Simulation summary

Calculations on the initial uptake of MoO2Cl2 after the inhibitor butylphosphonic acid (100 Pa; a full layer wherever it stays) on clean Mo(110) vs. methylated amorphous SiO2 as a proxy for SiOCH, with Si-CH3 and OH densities of 2.8 and 1.4 nm⁻² (precursor at 10 Pa) with transition-state theory on r²SCAN+rVV10 (no better than guessing on published processes) (remark: this method missed its lab check on sticking probabilities; first steps on ideal surfaces, not a film's selectivity; one patch of a glass that a learned potential made; the slab may have a lower form; this approach missed its lab check on selectivity; uptake on SiOCH is rough) yield a log10 of the Mo(110)/SiOCH uptake rate ratio at 250 °C of -21.3.